First-principles data

Formula, Space group, Case, Method, Remark, Result
CaMg2Y3Te3Se3, Cm, -, DFT (r2SCAN), -, density 5.199 g/cm³; mean distance to the nearest neighbour 2.860 Å; lattice constant a 7.135 Å; lattice constant b 12.34 Å; lattice constant c 7.466 Å; β of the conventional cell 108.6 °
RbLiCdO₂, No. 156, -, hybrid DFT (HSE06), -, calculated smallest direct gap 2.510 eV
L10 VPt, -, -2% biaxial strain in the (001) plane, PET-OMat-S (machine-learned potential), -, lowest optical phonon at the zone centre (negative if imaginary) 166.8 cm⁻¹
Mg₂In₂S₂Se₃, No. 164, -, rVV10, -, lowest optical phonon at the zone centre (negative if imaginary) 22.92 cm⁻¹
ruthenium monosilicide, No. 129, -, DFT (PBEsol), -, resistivity from phonons at 300 K (in the basal plane) 26.20 μΩ cm; resistivity from phonons at 300 K (along c) 61.19 μΩ cm; electron-phonon coupling constant λ 0.508; electrons' mean free path at 300 K 4.435 nm
Al₅P₃BiSb, No. 160, +1.8% shear strain between [1-100] and [0001], DFT (r2SCAN), without LO-TO splitting, highest zone-center phonon frequency 443 cm⁻¹
TiPtS4, P-3m1, -, HSE06+D3(BJ), -, calculated smallest direct gap 0.772 eV
IrRhIn₂, No. 123, -, hybrid DFT (HSE06), -, formation energy -0.43 eV per atom